Relaxed structures from a DFT study of an adlayer of cod on Al/Cu-terminated θ-CuAl2(101)

They can include metastable forms and reference structures, such as a clean host or a free molecule. Learned potentials proposed many of the starting structures, and made any amorphous part.

A slab (Al64C56Cu32H84), relaxed in rev-vdW-DF2 with the first 40 atoms held:
236
Lattice="14.366 0 0 -5.9777 13.0633 0 0 0 25" pbc="T T F"
Al 4.841 0.175 6
Al 9.481 1.808 6
Al -0.245 3.441 6
Al 4.395 5.074 6
Al 9.035 6.707 6
Al -0.691 8.339 6
Al 3.949 9.972 6
Al 8.589 11.605 6
Cu 0.677 1.055 6.348
Cu 5.317 2.688 6.348
Cu 9.958 4.321 6.348
Cu 0.232 5.954 6.348
Cu 4.872 7.587 6.348
Cu 9.512 9.22 6.348
Cu -0.214 10.852 6.348
Cu 4.426 12.485 6.348
Al 12.49 0.901 6.696
Al 2.764 2.534 6.696
Al 7.404 4.167 6.696
Al -2.322 5.8 6.696
Al 2.318 7.433 6.696
Al 6.958 9.066 6.696
Al -2.768 10.699 6.696
Al 1.872 12.332 6.696
Al 7.045 1.556 7.896
Al 11.685 3.189 7.896
Al 1.959 4.822 7.896
Al 6.599 6.455 7.896
Al -3.127 8.088 7.896
Al 1.513 9.721 7.896
Al 6.153 11.353 7.896
Al -3.573 12.986 7.896
Cu 4.492 1.402 8.244
Cu 9.132 3.035 8.244
Cu -0.594 4.668 8.244
Cu 4.046 6.301 8.244
Cu 8.686 7.934 8.244
Cu -1.04 9.567 8.244
Cu 3.6 11.2 8.244
Cu 8.24 12.833 8.244
Al 10.036 0.648 8.584
Al 0.291 2.28 8.578
Al 4.93 3.88 8.553
Al 9.518 5.553 8.552
Al -0.222 7.181 8.551
Al 4.439 8.823 8.564
Al 9.134 10.472 8.592
Al -0.537 12.081 8.602
Al 6.923 9.05 9.64
Al 12.5 0.852 9.672
Al 7.362 4.125 9.746
Al -2.396 5.766 9.699
Al 2.234 7.417 9.675
Al -2.756 10.66 9.652
Al 2.696 2.432 9.77
Al 1.88 12.363 9.799
Cu 3.199 4.942 10.074
Cu 3.691 0.058 10.178
Cu 8.296 1.771 10.175
Cu -1.396 3.392 10.189
Cu 7.764 6.683 10.219
Cu -1.997 8.291 10.204
Cu 2.635 9.915 10.152
Cu 7.413 11.54 10.241
Al 0.732 4.801 10.349
Al 10.485 3.193 10.424
Al 5.857 1.383 10.525
Al 5.272 6.362 10.457
Al 4.762 11.295 10.483
Al 9.721 8.27 10.612
Al 0.067 9.8 10.616
Al -4.927 13.008 10.59
Al 9.575 5.521 11.407
Al -0.129 7.142 11.437
Al 10.082 0.6 11.472
Al 4.97 3.764 11.464
Al 4.34 8.685 11.49
Al 0.333 2.262 11.706
Cu -3.25 11.651 11.845
Cu 12.141 1.903 11.892
Cu 6.397 10.043 11.851
Cu 2.388 3.653 12.026
Cu -2.76 6.799 12.016
Al -0.658 12.081 11.965
Cu 6.978 5.156 12.058
Al 2.677 6.191 12.145
Cu 1.887 8.464 12.062
Al 3.624 1.445 12.238
Al -1.283 4.788 12.223
Al 1.937 11.111 12.231
Cu 7.676 0.544 12.296
Al 8.458 3.152 12.282
Al 6.837 7.753 12.341
Al 8.884 10.66 12.315
Al -2.897 9.332 12.382
Al 6.519 12.598 12.397
C 0.721 3.166 13.658
H 4.587 4.419 13.789
H 9.628 0.584 13.882
C -0.425 4.144 13.94
H 9.353 5.222 13.942
C 11.066 6.567 13.945
H 5.05 7.057 13.919
C -0.99 12.603 13.941
H 11.129 2.317 13.979
H 1.667 3.676 13.965
C 3.834 0.525 14.054
C 8.669 1.093 14.114
H -0.201 1.257 14.067
C 8.995 2.586 14.124
C 6.481 5.477 14.06
C 6.133 6.929 14.116
H 8.958 6.923 14.149
C -3.01 8.015 14.136
C 1.73 8.901 14.078
H 4.243 10.001 14.143
C 2.115 10.35 14.127
H 5.925 0.045 14.236
H 0.643 8.778 14.194
C 8.409 11.394 14.229
H -3.072 12.997 14.197
H 1.535 1.255 14.264
H -0.51 10.517 14.317
H 6.333 10.81 14.307
C 6.924 11.749 14.267
H -1.244 3.57 14.416
H -2.538 5.914 14.39
C 9.695 6.15 14.429
H 10.397 8.505 14.366
H 3.788 11.673 14.378
H -5.352 12.307 14.361
C 0.641 1.861 14.451
H 5.902 3.502 14.541
H 10.681 3.926 14.528
C 5.424 4.495 14.516
H -2.201 10.957 14.467
C 10.41 2.866 14.631
H 7.425 5.273 14.576
H 1 5.62 14.586
H 2.447 6.921 14.633
H -0.649 6.184 14.69
C 3.504 10.648 14.654
H 1.374 10.944 14.684
C -1.179 11.301 14.712
H 8.266 3.126 14.759
H 8.716 9.313 14.79
H 4.868 2.174 14.892
C -0.019 5.3 14.867
H -0.962 8.162 14.89
C 2.477 7.959 15.013
H 3.545 8.215 15.028
H 5.288 12.861 15.048
C 3.981 1.583 15.143
H 3.134 2.286 15.107
H 6.312 8.821 15.108
H 12.771 0.664 15.174
C -1.996 8.329 15.232
C 8.922 10.317 15.206
C 6.543 7.764 15.334
H -4.344 10.41 15.259
C 6.353 12.731 15.313
H 1.519 12.766 15.346
C 8.217 0.522 15.484
H 7.633 7.722 15.467
H -2.076 9.385 15.476
H 4.165 5.737 15.744
C 4.746 4.809 15.871
H 9.082 0.047 15.978
C 0.409 2.003 15.974
H 6.767 2.048 16.019
C 9.667 5.888 15.96
H 10.673 1.304 16.073
H -0.628 2.346 16.131
C 10.668 2.396 16.083
H 4.016 4.015 16.086
H 10.521 5.226 16.184
H 8.764 5.305 16.195
C 3.665 10.491 16.205
C -1.032 11.341 16.256
H 0.466 0.986 16.384
H 11.688 2.7 16.376
C -0.057 4.964 16.378
H -2.099 6.47 16.363
H 0.895 7.441 16.356
C 1.882 7.92 16.433
H 4.343 9.649 16.415
C 7.591 1.487 16.5
C -2.214 7.546 16.547
H -0.187 11.998 16.518
C 4.196 1.098 16.598
H -0.982 4.39 16.578
H 4.795 7.483 16.592
H 7.274 10.082 16.564
H -0.742 10.343 16.615
C 8.355 10.276 16.642
H 4.174 11.386 16.571
H 5.229 0.75 16.671
C 1.337 2.906 16.717
C 5.89 7.437 16.705
C 6.376 12.403 16.834
C 1.137 4.217 16.886
C 9.718 7.082 16.867
C -2.301 11.775 16.924
C 5.726 4.953 16.986
H -0.15 5.892 16.957
C 2.422 10.334 17.034
H 5.968 11.393 16.973
C 9.696 2.861 17.127
H 2.487 7.232 17.06
H 8.793 9.399 17.133
C -2.667 13.055 17.064
H 2.227 2.463 17.163
C -3.553 7.797 17.157
C 1.689 9.222 17.156
H -2.978 10.979 17.248
H 11.643 0.027 17.324
H 7.09 0.859 17.261
H 4.129 1.974 17.267
C 8.426 2.466 17.277
C 6.27 6.126 17.334
H 8.778 7.359 17.35
H -1.416 7.842 17.251
H 1.884 4.798 17.437
H 6.16 8.256 17.394
H 2.341 0.233 17.508
H 6.048 4.04 17.495
C 8.58 11.48 17.49
H 2.118 11.206 17.624
C 7.682 12.467 17.565
H 10.068 3.598 17.847
H -3.637 8.641 17.851
H 0.849 9.243 17.86
H 7.878 2.916 18.114
H 7.018 6.146 18.132
H -4.867 11.534 18.08
H 13.842 0.263 18.218

A slab (Al64C56Cu32H84), relaxed in rev-vdW-DF2 with the first 40 atoms held:
236
Lattice="14.366 0 0 -5.9777 13.0633 0 0 0 25" pbc="T T F"
Al 4.841 0.175 6
Al 9.481 1.808 6
Al -0.245 3.441 6
Al 4.395 5.074 6
Al 9.035 6.707 6
Al -0.691 8.339 6
Al 3.949 9.972 6
Al 8.589 11.605 6
Cu 0.677 1.055 6.348
Cu 5.317 2.688 6.348
Cu 9.958 4.321 6.348
Cu 0.232 5.954 6.348
Cu 4.872 7.587 6.348
Cu 9.512 9.22 6.348
Cu -0.214 10.852 6.348
Cu 4.426 12.485 6.348
Al 12.49 0.901 6.696
Al 2.764 2.534 6.696
Al 7.404 4.167 6.696
Al -2.322 5.8 6.696
Al 2.318 7.433 6.696
Al 6.958 9.066 6.696
Al -2.768 10.699 6.696
Al 1.872 12.332 6.696
Al 7.045 1.556 7.896
Al 11.685 3.189 7.896
Al 1.959 4.822 7.896
Al 6.599 6.455 7.896
Al -3.127 8.088 7.896
Al 1.513 9.721 7.896
Al 6.153 11.353 7.896
Al -3.573 12.986 7.896
Cu 4.492 1.402 8.244
Cu 9.132 3.035 8.244
Cu -0.594 4.668 8.244
Cu 4.046 6.301 8.244
Cu 8.686 7.934 8.244
Cu -1.04 9.567 8.244
Cu 3.6 11.2 8.244
Cu 8.24 12.833 8.244
Al 10.045 0.647 8.597
Al 0.301 2.269 8.573
Al 4.92 3.88 8.554
Al 9.525 5.555 8.561
Al -0.219 7.179 8.556
Al 4.458 8.824 8.574
Al 9.123 10.463 8.595
Al -0.542 12.087 8.597
Al -2.765 10.67 9.603
Al 12.506 0.854 9.674
Al 7.352 4.155 9.72
Al -2.396 5.745 9.729
Al 2.235 7.415 9.666
Al 6.942 9.069 9.673
Al 2.699 2.409 9.807
Al 1.873 12.346 9.772
Cu 3.201 4.945 10.082
Cu 2.62 9.905 10.133
Cu 3.721 0.068 10.226
Cu 8.304 1.746 10.155
Cu -1.395 3.36 10.175
Cu 7.782 6.707 10.211
Cu -1.978 8.294 10.201
Cu 7.392 11.555 10.207
Al 0.727 4.77 10.361
Al 5.265 6.427 10.442
Al 5.896 1.345 10.528
Al 10.455 3.167 10.473
Al 4.71 11.369 10.482
Al 0.06 9.812 10.636
Al -4.899 12.983 10.555
Al 9.824 8.243 10.656
Al 5.022 3.816 11.434
Al 9.541 5.505 11.451
Al -0.158 7.118 11.461
Al 4.32 8.707 11.486
Al 10.023 0.639 11.636
Al 0.337 2.228 11.74
Cu 6.324 10.11 11.849
Cu -3.217 11.571 11.801
Cu 12.127 1.921 11.906
Cu 2.397 3.65 12.03
Cu -2.788 6.779 12.014
Cu 6.924 5.279 12.066
Al 2.624 6.189 12.138
Cu 1.865 8.458 12.059
Al 8.889 10.452 12.117
Al -0.653 12.06 12.107
Al 8.21 3.182 12.172
Al -1.317 4.739 12.23
Al 2.022 11.095 12.214
Cu 7.684 0.448 12.276
Al 3.814 1.563 12.265
Al 6.871 7.827 12.329
Al 6.455 12.625 12.352
Al -2.509 9.352 12.462
H -5.575 12.502 13.229
C 0.724 3.122 13.699
H 4.364 4.874 13.826
C 8.478 11.588 13.796
H 2.956 0.043 13.923
C -0.46 4.051 13.947
H 9.069 6.187 13.895
H 5.061 7.264 13.922
C 3.893 0.63 14.048
H 9.75 0.971 13.987
H 1.651 3.679 13.984
C 11.079 7.048 13.996
C 8.649 1.08 14.092
C 8.314 2.554 14.061
C 6.391 5.612 14.075
C 6.136 7.089 14.132
C 1.683 8.915 14.075
C 2.2 10.318 14.094
C 6.981 11.71 14.123
C -0.957 12.677 14.053
H -0.195 1.248 14.186
H 0.59 8.898 14.163
H 4.28 9.753 14.248
H 6.528 10.705 14.217
H 5.954 0.138 14.305
H 1.548 1.227 14.323
H 11.08 2.576 14.293
H 9.294 4.459 14.337
H 9.14 7.892 14.303
C -2.698 8.396 14.327
H 7.266 2.679 14.391
H -1.268 3.437 14.382
H -2.696 6.229 14.429
H 4.008 11.473 14.356
C 0.668 1.842 14.533
H 5.503 3.68 14.457
C 5.225 4.745 14.515
C 9.649 6.926 14.475
H -1.858 10.783 14.455
H -3.902 11.231 14.514
H 7.312 5.328 14.6
H 0.807 5.67 14.569
H 1.496 10.996 14.604
H -0.901 6.003 14.741
H 2.226 6.888 14.67
H -3.514 9.048 14.69
C 3.589 10.505 14.673
C 9.206 3.514 14.889
C -0.15 5.219 14.887
C -4.876 11.529 14.94
H 3.363 2.497 15.043
H -0.73 7.795 14.995
C 2.346 7.926 15.026
H 3.432 8.092 15.026
C -1.182 11.483 14.978
H 6.264 8.989 15.104
H -0.235 10.937 15.12
C 10.635 3.066 15.192
H 5.425 12.794 15.152
C 3.742 1.499 15.321
H 11.251 3.974 15.33
C 6.559 7.949 15.333
H -4.717 12.547 15.332
C 6.485 12.544 15.328
H 7.194 0.115 15.422
C 8.259 0.379 15.398
H 12.964 0.455 15.37
H 7.648 7.973 15.426
C -1.607 8.323 15.393
H 2.827 12.503 15.481
H 5.856 1.961 15.618
H -1.248 9.315 15.669
H 8.714 3.776 15.842
C 4.684 5.08 15.928
H 4.171 6.051 15.865
H 8.245 10.027 15.889
H 2.955 1.067 15.955
C 9.571 6.512 15.977
C 0.475 2.009 16.068
H 10.284 5.683 16.122
C 9.142 10.621 16.132
C 4.959 1.732 16.224
H -0.561 2.349 16.228
H 3.905 4.344 16.183
H 8.575 6.089 16.17
C 3.612 10.419 16.245
H -2.785 12.214 16.233
H -4.415 9.908 16.299
C 10.84 2.205 16.401
C -0.104 4.905 16.4
C -1.815 11.721 16.368
H 0.536 1.005 16.516
H -2.156 6.511 16.459
H 0.86 7.385 16.489
C 1.788 7.969 16.471
H 4.18 9.527 16.546
H -0.988 4.287 16.647
H 6.337 10.803 16.613
H 4.175 11.277 16.623
C 8.515 1.177 16.704
H 7.936 2.113 16.677
C -2.044 7.581 16.689
C 5.983 7.62 16.737
H 4.885 7.696 16.697
C 6.532 11.881 16.743
H 11.857 2.226 16.811
H 4.764 2.662 16.779
C 1.396 2.944 16.784
H -2.051 10.737 16.805
C 1.141 4.25 16.909
C 2.28 10.401 16.941
C 9.954 1.438 17.048
C 5.752 5.142 16.972
H -0.238 5.84 16.954
C 9.843 7.583 16.993
H 2.49 7.419 17.132
C 1.496 9.324 17.052
H 2.3 2.536 17.242
C 5.328 0.717 17.265
C 6.359 6.286 17.316
C -3.312 8.053 17.321
H 5.68 12.283 17.309
C -0.972 12.485 17.343
H 6.086 4.205 17.431
H 1.855 4.887 17.442
H -1.218 7.668 17.415
H 6.32 8.424 17.416
H 1.935 11.337 17.391
C 8.914 11.436 17.366
H 8.073 0.584 17.519
H 8.969 8.017 17.491
H 0.558 9.422 17.612
C 7.754 12.061 17.597
H 10.324 0.912 17.936
H -4.601 11.601 18.036
H 5.955 1.122 18.066
H 7.158 6.264 18.064
H -3.242 8.843 18.078
H -0.581 11.922 18.198
H 7.666 12.726 18.462

A slab (Al64C56Cu32H84), relaxed in rev-vdW-DF2 with the first 40 atoms held:
236
Lattice="14.366 0 0 -5.9777 13.0633 0 0 0 25" pbc="T T F"
Al 4.841 0.175 6
Al 9.481 1.808 6
Al -0.245 3.441 6
Al 4.395 5.074 6
Al 9.035 6.707 6
Al -0.691 8.339 6
Al 3.949 9.972 6
Al 8.589 11.605 6
Cu 0.677 1.055 6.348
Cu 5.317 2.688 6.348
Cu 9.958 4.321 6.348
Cu 0.232 5.954 6.348
Cu 4.872 7.587 6.348
Cu 9.512 9.22 6.348
Cu -0.214 10.852 6.348
Cu 4.426 12.485 6.348
Al 12.49 0.901 6.696
Al 2.764 2.534 6.696
Al 7.404 4.167 6.696
Al -2.322 5.8 6.696
Al 2.318 7.433 6.696
Al 6.958 9.066 6.696
Al -2.768 10.699 6.696
Al 1.872 12.332 6.696
Al 7.045 1.556 7.896
Al 11.685 3.189 7.896
Al 1.959 4.822 7.896
Al 6.599 6.455 7.896
Al -3.127 8.088 7.896
Al 1.513 9.721 7.896
Al 6.153 11.353 7.896
Al -3.573 12.986 7.896
Cu 4.492 1.402 8.244
Cu 9.132 3.035 8.244
Cu -0.594 4.668 8.244
Cu 4.046 6.301 8.244
Cu 8.686 7.934 8.244
Cu -1.04 9.567 8.244
Cu 3.6 11.2 8.244
Cu 8.24 12.833 8.244
Al 4.933 3.911 8.536
Al 10.018 0.657 8.587
Al 0.318 2.297 8.573
Al 9.556 5.558 8.59
Al -0.127 7.184 8.557
Al 4.57 8.823 8.602
Al 9.122 10.441 8.585
Al -0.66 12.07 8.573
Al -2.36 5.79 9.627
Al 7.377 4.152 9.698
Al 2.316 7.405 9.705
Al 1.837 12.29 9.713
Al 12.437 0.9 9.753
Al 2.745 2.436 9.816
Al 7.001 9.046 9.78
Al -2.838 10.656 9.763
Cu -1.531 3.4 10.111
Cu 3.132 4.969 10.092
Cu -1.894 8.297 10.089
Cu 8.274 1.78 10.176
Cu 7.839 6.641 10.18
Cu 2.832 9.88 10.168
Cu 7.344 11.546 10.192
Cu 3.572 0.087 10.294
Al 0.62 4.708 10.425
Al 0.398 9.662 10.409
Al 5.723 1.468 10.469
Al 5.157 6.449 10.477
Al 9.859 8.157 10.58
Al 4.909 11.233 10.589
Al -4.888 12.782 10.566
Al 10.224 3.455 10.731
Al 4.849 3.789 11.388
Al -0.532 11.994 11.437
Al 10.063 0.64 11.493
Al 0.197 2.179 11.465
Al -0.142 7.113 11.474
Cu -2.728 6.911 11.827
Al 4.414 8.728 11.778
Al 9.008 10.374 11.75
Cu 6.831 5.177 11.884
Cu 7.487 0.306 11.986
Cu 12.043 2.125 12.04
Cu 2.328 3.583 12.025
Cu 1.997 8.43 12.072
Al -1.61 9.601 12.136
Al -1.743 4.713 12.192
Al 9.42 5.805 12.162
Al 2.211 6.026 12.171
Cu 6.638 10.064 12.16
Cu -3.141 11.576 12.178
Al 7.367 2.848 12.286
Al 6.829 7.621 12.257
Al 2.585 11.237 12.279
Al 6.764 12.856 12.303
Al 2.469 1.108 12.541
H 4.919 3.993 13.76
C 3.133 8.885 13.817
H 4.254 8.952 13.812
H 8.892 10.951 13.833
H 7.007 5.31 13.877
C 7.202 6.413 13.942
C 7.789 10.781 13.867
C 7.314 0.603 14.011
C 12.352 2.787 14.005
C 2.859 3.314 13.97
C 8.731 6.513 14.043
H 9.091 7.562 13.998
H -0.677 12.916 14.014
C -1.824 4.27 14.139
H -2.713 7.529 14.057
C -1.752 9.469 14.073
H -3.877 9.762 14.064
C 2.67 10.314 14.086
C -2.965 10.389 14.051
H 4.129 1.613 14.198
C 7.012 2.063 14.172
H 5.918 2.207 14.206
H -1.047 2.326 14.232
H 10.255 2.4 14.24
H 3.772 5.25 14.2
C 7.163 12.138 14.156
C 3.058 1.854 14.348
H 8.309 0.38 14.42
H 1.932 3.689 14.427
C 4.025 4.192 14.388
H 11.588 4.754 14.393
H 2.639 6.84 14.419
H 1.628 10.264 14.442
H 0.52 11.695 14.424
H -0.899 9.985 14.547
H 0.451 0.387 14.61
H -1.044 7.523 14.632
H 5.717 7.896 14.605
H 7.893 8.747 14.569
H 4.469 11.387 14.602
H 6.156 11.954 14.572
C 0.263 12.752 14.576
C -1.98 8.099 14.677
H 11.259 1.074 14.785
C 11.19 2.177 14.783
H -0.386 5.76 14.802
H 5.253 6.238 14.781
C 6.099 6.917 14.934
C 2.818 7.821 14.902
C 7.517 9.714 14.918
H -2.216 12.191 14.929
H 0.161 4.103 14.961
H 10.536 6.003 15.009
H 6.426 9.614 15.022
H -3.949 12.003 15.026
C 13.865 0.072 15.079
H 13.241 0.964 15.103
H 8.776 2.791 15.142
C -0.723 4.749 15.083
H 9.323 4.738 15.127
C 3.532 11.079 15.098
C -3.001 11.455 15.132
C 9.467 5.824 15.195
H 0.77 8.49 15.225
C 7.696 2.802 15.322
H 7.396 3.861 15.291
H 3.025 12.005 15.403
H 3.692 7.656 15.551
H 2.146 0.548 15.835
C 2.685 1.496 15.81
C 1.615 8.08 15.811
C 4.451 4.008 15.852
H 4.687 2.949 16.011
H 5.389 4.548 16.027
H 0.835 2.579 16.095
C -2.511 8.134 16.125
H -3.521 8.575 16.107
H 4.577 9.459 16.081
H 9.019 10.614 16.14
C -0.034 12.994 16.074
H 5.482 0.924 16.172
C 11.014 2.693 16.237
H 10.732 3.756 16.187
H 1.255 7.098 16.171
C 8.134 9.997 16.308
H 3.601 1.305 16.39
C 3.935 10.308 16.37
H -0.769 12.255 16.404
H -2.61 7.11 16.5
C 6.332 7.096 16.453
C 1.801 2.455 16.617
C -1.14 4.788 16.58
H -2.127 5.277 16.633
H 7.042 7.918 16.588
C -2.891 11.047 16.643
C 8.169 12.845 16.585
H 10.16 2.155 16.672
C 9.217 6.272 16.662
H 9.085 7.364 16.666
H -5.211 12.373 16.699
C 7.471 2.338 16.789
C 3.393 4.471 16.801
H 8.496 9.063 16.761
H 5.374 7.457 16.867
H -3.797 10.492 16.92
H 4.587 10.975 16.95
C 1.187 12.926 16.921
H 6.41 2.484 17.049
C -1.615 8.922 17.014
C 1.861 8.934 17.023
H -0.138 0.763 17.067
C 12.189 2.551 17.146
C 2.265 3.807 17.079
H -0.44 5.451 17.116
C 7.892 0.952 17.189
H 10.14 6.079 17.232
C -1.728 10.246 17.171
C 7.196 10.685 17.24
H -2.94 11.995 17.207
C -1.214 3.469 17.299
H 3.529 5.461 17.253
C 6.805 5.943 17.284
C 2.819 9.84 17.263
H 1.51 11.941 17.267
C 7.171 12.018 17.328
H 8.025 3.053 17.41
C 8.094 5.608 17.392
H 1.526 1.902 17.535
H -0.796 8.386 17.497
H 12.244 1.637 17.744
H 8.809 0.848 17.78
H 1.564 4.294 17.767
H 1.152 8.768 17.841
H 6.491 10.066 17.802
H -1 10.76 17.806
H 6.066 5.397 17.877
H -0.422 3.261 18.023
H 6.433 12.514 17.966
H 8.373 4.8 18.072
H 2.791 10.31 18.252

A slab (Al64C64Cu32H96), relaxed in rev-vdW-DF2 with the first 40 atoms held:
256
Lattice="14.366 0 0 -5.9777 13.0633 0 0 0 25" pbc="T T F"
Al 4.841 0.175 6
Al 9.481 1.808 6
Al -0.245 3.441 6
Al 4.395 5.074 6
Al 9.035 6.707 6
Al -0.691 8.339 6
Al 3.949 9.972 6
Al 8.589 11.605 6
Cu 0.677 1.055 6.348
Cu 5.317 2.688 6.348
Cu 9.958 4.321 6.348
Cu 0.232 5.954 6.348
Cu 4.872 7.587 6.348
Cu 9.512 9.22 6.348
Cu -0.214 10.852 6.348
Cu 4.426 12.485 6.348
Al 12.49 0.901 6.696
Al 2.764 2.534 6.696
Al 7.404 4.167 6.696
Al -2.322 5.8 6.696
Al 2.318 7.433 6.696
Al 6.958 9.066 6.696
Al -2.768 10.699 6.696
Al 1.872 12.332 6.696
Al 7.045 1.556 7.896
Al 11.685 3.189 7.896
Al 1.959 4.822 7.896
Al 6.599 6.455 7.896
Al -3.127 8.088 7.896
Al 1.513 9.721 7.896
Al 6.153 11.353 7.896
Al -3.573 12.986 7.896
Cu 4.492 1.402 8.244
Cu 9.132 3.035 8.244
Cu -0.594 4.668 8.244
Cu 4.046 6.301 8.244
Cu 8.686 7.934 8.244
Cu -1.04 9.567 8.244
Cu 3.6 11.2 8.244
Cu 8.24 12.833 8.244
Al 9.998 0.683 8.607
Al 0.255 2.308 8.589
Al 4.844 3.933 8.589
Al 9.556 5.566 8.57
Al -0.137 7.178 8.63
Al 4.448 8.824 8.614
Al 9.121 10.467 8.617
Al -0.586 12.126 8.607
Al 12.501 0.834 9.621
Al 7.359 4.125 9.55
Al -2.723 10.683 9.618
Al 1.9 12.31 9.644
Al 2.72 2.501 9.657
Al -2.373 5.752 9.684
Al 6.938 9.018 9.657
Al 2.31 7.396 9.809
Cu 3.571 0.131 10.19
Cu 8.148 1.805 10.224
Cu 12.798 3.328 10.199
Cu 7.77 6.564 10.187
Cu -1.927 8.276 10.173
Cu 2.629 9.916 10.185
Cu 7.325 11.536 10.213
Cu 3.077 5.04 10.252
Al 5.192 6.386 10.51
Al 0.123 9.66 10.496
Al 4.647 11.392 10.495
Al 0.803 0.019 10.61
Al 5.383 1.836 10.596
Al 10.084 3.307 10.59
Al 9.684 8.101 10.564
Al 0.252 4.952 10.658
Cu 7.014 0.299 11.664
Cu 11.716 1.721 11.713
Al 4.326 8.709 11.697
Cu -3.481 11.664 11.707
Cu 1.979 3.52 11.764
Cu 6.841 4.907 11.773
Cu -2.923 6.816 11.835
Cu 6.333 10.073 11.816
Al 9.271 5.593 12.122
Al -0.373 7.489 12.131
Cu 2.01 8.383 12.109
Al -0.179 2.309 12.155
Al 6.978 7.753 12.206
Al -2.967 9.393 12.2
Al 8.818 10.402 12.233
Al 1.55 11.118 12.248
Al -1.083 12.212 12.196
Al 9.471 0.948 12.265
Al 2.591 1.243 12.273
Al 4.516 4.278 12.269
Al 11.881 4.442 12.251
Al 1.911 5.965 12.516
Al 6.157 12.525 12.457
Al 6.97 2.655 12.669
H 4.025 10.182 13.218
H 8.524 12.252 13.47
C 3.335 9.384 13.598
H -2.886 7.215 13.825
C -2.554 8.284 13.873
C -1.048 8.313 13.936
H 6.358 10.22 13.868
H 5.125 0.873 14.008
H 2.257 3.794 13.991
C 8.722 6.175 14.041
C 7.394 6.92 14.013
H -0.714 9.367 13.96
C 2.055 10.152 13.959
C 8.233 11.3 13.998
C -1.514 13.053 14.034
C 3.045 0.526 14.128
H 7.205 0.516 14.146
C -0.763 2.852 14.071
C 12.276 3.61 14.074
C 4.009 5.029 14.142
H 6.567 6.186 14.073
H 1.217 9.464 14.143
C 6.709 11.259 14.076
C 9.05 1.613 14.188
H 11.443 2.89 14.175
C 2.496 4.857 14.212
H 4.267 6.104 14.156
H -3.651 12.762 14.186
H 9.402 2.65 14.281
H 9.505 6.891 14.344
C 7.545 1.544 14.374
H 0.034 3.554 14.364
H 4.739 7.927 14.376
H 13.109 0.803 14.461
H 8.113 4.184 14.48
H -0.273 6.454 14.58
H 3.915 12.765 14.551
H 5.04 3.246 14.719
H 9.966 9.041 14.688
H -0.872 11.054 14.666
H 10.984 1.032 14.804
H 11.42 5.481 14.788
H 0.777 7.797 14.786
C 4.09 8.727 14.767
H 6.554 8.752 14.798
H 1.918 2.201 14.917
H 9.773 4.514 14.898
H 5.947 4.706 14.921
C 8.767 4.946 14.941
C 9.955 0.699 15.011
H 0.34 1.26 14.994
C -0.698 1.615 14.962
C -0.264 7.489 14.951
C -3.349 8.925 15.008
H -4.271 11.454 14.957
H 1.867 12.039 15.038
C 4.949 4.276 15.099
C 12.136 4.716 15.131
C 7.234 7.961 15.12
H 4.938 11.579 15.136
C -0.978 12.067 15.099
C 2.756 1.56 15.231
H 0.642 4.986 15.239
H -1.269 5.233 15.175
H 8.21 8.449 15.235
H 4.775 9.474 15.187
H -2.965 9.945 15.152
C 2.214 11.017 15.231
H 3.618 2.233 15.276
C 9.053 11.486 15.293
H 0.046 12.376 15.345
H 3.285 11.109 15.442
C 6 11.644 15.373
C 1.685 5.252 15.451
H 1.709 6.333 15.543
H 5.798 1.818 15.554
H 2.194 8.143 15.578
H -5.492 12.526 15.6
H 6.195 12.691 15.6
C 6.874 2.009 15.673
H 6.993 3.089 15.746
C 3.238 8.154 15.91
H -3.05 7.104 16.144
H 3.536 7.116 16.076
H 0.748 9.771 16.249
H -2.817 11.749 16.183
H 12.005 1.763 16.305
H 6.157 6.518 16.313
C 13.097 1.682 16.399
H 7.215 4.922 16.419
C 8.311 4.99 16.425
C -3.311 8.153 16.354
C -1.748 11.855 16.417
C 9.815 0.438 16.539
H 10.986 3.505 16.518
C -0.475 7.349 16.497
C 6.734 7.436 16.494
H 8.554 9.679 16.466
H 6.609 9.856 16.454
C 1.528 10.501 16.526
H 1.831 0.158 16.625
C 4.775 4.102 16.643
C 11.732 4.316 16.571
C 9.011 10.663 16.611
C 2.417 1.084 16.676
H -1.103 6.46 16.651
C 6.168 10.825 16.691
H 2.996 12.81 16.679
H 4.106 3.245 16.801
H 2.234 3.625 16.8
H 10.049 8.132 16.781
H -1.42 10.888 16.814
H 13.307 0.711 16.873
H 8.673 4.051 16.86
C 1.962 4.685 16.867
H 0.507 7.083 16.915
H 6.021 8.148 16.933
H -4.317 10.475 16.911
H 4.728 12.946 16.852
H 7.238 0.346 17.049
H 5.747 3.773 17.032
H 11.216 5.171 17.033
H 0.988 11.327 17.011
C 7.189 1.446 17.088
H 1.741 1.825 17.121
H 5.162 10.623 17.084
C 3.286 8.873 17.225
C -0.824 2.763 17.325
C -2.355 8.734 17.342
C -1.474 3.927 17.437
H 1.003 4.723 17.4
C 8.64 6.108 17.359
C -1.054 8.43 17.357
C 9.627 1.568 17.493
C 4.289 5.215 17.512
C 7.856 7.189 17.453
C 2.488 9.906 17.52
C -1.576 12.892 17.473
C 3.581 0.877 17.596
C 2.981 5.446 17.648
H 6.302 1.68 17.693
C 8.322 11.379 17.736
C 8.395 2.001 17.776
C 6.989 11.471 17.761
H 10.496 1.976 18.017
H 0.031 2.564 17.978
H 9.497 6 18.031
H 3.995 8.509 17.977
H -2.741 9.482 18.043
H 5.018 5.802 18.078
H -0.391 8.919 18.077
H -1.13 4.665 18.169
H 8.078 7.97 18.19
H -0.745 12.766 18.173
H 2.627 6.248 18.306
H 3.746 1.61 18.392
H 8.24 2.776 18.532
H 2.563 10.383 18.503
H 8.935 11.857 18.506
H 6.479 12.027 18.555
